Calculated properties

Calculations on a 2D sheet of Mo1 Re1 Se4 (uniaxial ΔL/L_0 = -1.6% along the in-plane direction orthogonal to a shortest lattice vector) with GGA-PBEsol yield a theoretical band gap E_g of 0.00 eV.

Calculations on Cl1 H1 Li2 O1 (Pnma) ((001) plane strained biaxially by +2.4%) with PET-OMAD-S (machine-learned potential) yield a cell volume per atom of 14.8 Å^3/atom.

With GGA-PBE, we obtain for Hg1 Mn2 Si1 (P4/mmm) a cell volume per atom of 14.2 Å^3/atom.

Calculations on ordered W0.75Mo0.25 (P2/m) ([001], [010] shear strain component = +3%) with GGA-PBEsol yield a ΔE vs. the undeformed cell of 6.729 meV atom⁻¹ and a shear stress τ of 4.402 GPa.